Calculated properties

formula  system  method  remark  ΔΔE_TS (covered − clean, each vs. gas phase) [eV]
H abstraction from CH<sub>3</sub>OH* to give CH<sub>2</sub>OH* and H* on Ru(10-15) bearing 1.8 PhEt per nm²  1.69 nm² cell, PhEt: ethylbenzene  r²SCAN+rVV10//rev-vdW-DF2  the same calculation in rev-vdW-DF2 missed its lab check on clean surfaces' barriers; the clean surface's cell may differ in width  0.50
formation of 2 H* from surface-bound H<sub>2</sub> on the (110) facet of Mo with C<sub>6</sub>H<sub>6</sub> already adsorbed at an areal density of 2.3 nm⁻²  simulation cell of 1.75 nm² in the surface plane  rev-vdW-DF2  this method missed its lab check on clean surfaces' barriers; the clean surface's cell may differ in width  -0.05